Task: estimate the DFT-r2SCAN result for the Pd₂TiZn₃ (110) surface (space group #99) (4.5 Å thick layer) (remark: doubtful).
Answer: spin polarization around the Fermi energy 7.02 %

Q: What does DFT-HSE06 give for Au₂S₄SnSr (space group #23)?
A: The calculated E_gap is 2.14 eV.

Task: estimate the DFT-r2SCAN result for the neutral V_{Sc} defect in CoGaSc₂ (space group #123) (32-atom supercell).
Answer: mean outward relaxation of the nearest neighbours around the defect -0.072 Å and max. displacement of host atoms 0.438 Å

Task: estimate the GFN1-xTB (tight binding) result for TiS (space group P63/mmc).
Answer: DOS near E_F (about ±0.4 eV) 3.246 states/eV per atom

Task: estimate the mBEEF result for Fe6PtPdNi4 (space group P4mm).
Answer: DOS near E_F (about ±0.4 eV) 0.644 states/eV per atom, spin polarization around the Fermi energy -53.91 % and largest on-site spin moment 2.990 μB

Q: What does HSE06+D3(BJ) give for a freestanding sheet of Te₆V₂Zr (space group #12) (layer count 1)?
A: The E_vac − E_F is 5.50 eV.

Task: estimate the HSEsol result for HfMoN (space group #156).
Answer: DOS near E_F (about ±0.4 eV) 0.270 states/eV per atom

Q: What does DFT-PBEsol give for Cu₂Pt₆Zn (space group #69)?
A: The heat of formation is -0.20 eV per atom.

Task: estimate the SOGGA result for the neutral Sb_{In} defect (next to 3 P and 1 Sb) in AlIn₅P₄Sb₂ (space group #25) (24-atom supercell) (remark: doubtful).
Answer: total spin moment m_s of the cell 0.175 μB and largest on-site spin moment 0.022 μB

Q: What does DFT-PBEsol give for Sn substituting for Ti in Ti2Ag (space group I4/mmm) (1 in 18)?
A: The energy of substitution is -0.46 eV.

Q: What does DFT-r2SCAN give for the Ag₂Se₃Sn (010) surface (space group #43) (6.4 Å thick layer)?
A: The CBM depth below vacuum is 5.12 eV.

Task: estimate the DFT-HSE06 result for the Ge_{Si} defect (site 1 of 2) in ordered Mg₀.₅Cd₀.₅SiP₂ (space group #82) (substituted fraction x = 1/8).
Answer: calculated max. energy gap near E_F 2.106 eV and calculated HOMO-LUMO gap 2.106 eV

Task: estimate the DFT-r2SCAN result for the GeSb₂Zr₆ (101̄0) surface (space group #189) (19.5 Å thick layer).
Answer: E_vac − E_F 3.75 eV

Q: What does HSEsol+SOC give for the LaNbO₄ (010) surface (space group #13) (11.3 Å thick layer)?
A: The CBM depth below vacuum is 2.73 eV.

Q: What does WC give for the (110) surface of MnRhSb (space group F-43m) (4.2 Å film)?
A: The magnetization M is 1.36 Bohr magnetons per atom.

Q: What does BEEF-vdW give for the (100) surface of TaRuRhGe (space group I-4m2) (8.0 Å film) (remark: doubtful: it includes the strain energy of another functional's geometry)?
A: The surface formation energy is 2.24 J/m2.

Task: estimate the DFT-PBEsol result for the neutral Ni_{V} defect in Ni₃Se₄V (space group #215) (32-atom supercell).
Answer: DOS near E_F (about ±0.4 eV) 0.839 states/eV per atom

Task: estimate the r2SCAN+rVV10 result for the neutral V_{H} defect (site 2 of 4) in FH₄MnO₅P (space group #2) (24 atoms per supercell, pure elements as reference).
Answer: formation energy E_f 1.25 eV

Task: estimate the PET-OMAD-S (machine-learned potential) result for Mo8Ru (space group I4/mmm).
Answer: average volume per atom 15.2 Å^3/atom

Q: What does DFT-PBEsol give for the (100) surface of In5GaSb6 (space group C2) (20.5 Å film)?
A: The CBM depth below vacuum is 4.22 eV.

Task: estimate the vdW-DF-cx result for Cd substituting for Zn in ZnMn3O7 (space group R-3) (1 in 4) (remark: not the ground state; doubtful: it includes the strain energy of another functional's geometry).
Answer: energy of substitution 1.06 eV

Q: What does SOGGA give for the As_{Te} defect in ordered ZnS₀.₇₅Te₀.₂₅ (space group #38) (substituted fraction x = 1/4)?
A: The calculated max. energy gap near E_F is 0.433 eV and the calculated HOMO-LUMO gap is 0.000 eV.

Q: What does DFT-r2SCAN give for the neutral Se_{S} defect (site 2 of 2) in Cd₅S₂Se₄Zn (space group #8) (36-atom supercell)?
A: The mean outward relaxation of the nearest neighbours around the defect is 0.085 Å and the max. displacement of host atoms is 0.091 Å.

Q: What does r2SCAN+D3(BJ) give for ordered GeS₀.₅Se₁.₅ (space group #8)?
A: The heat of formation is -0.31 eV per atom.